Calculations on CoO3Zn [#2] with r²SCAN+U yield a number of electrons in occupied 3d states per Zn atom of 9.9, a centroid of the occupied Zn 3d PDOS (E_VBM = 0) of -4.73 eV, a number of electrons in occupied 3d states per Co atom of 6.9, a centroid of the occupied Co 3d PDOS (E_VBM = 0) of -3.49 eV, a number of electrons in occupied 2p states per O atom of 5.0 and a centroid of the occupied O 2p PDOS (E_VBM = 0) of -3.27 eV.

With r²SCAN, we obtain for Ga2LiPt2Y [#164] a number of electrons in occupied 4p states per Ga atom of 2.3 and an E_F-referenced center of mass of the occupied Ga 4p partial DOS of -3.30 eV.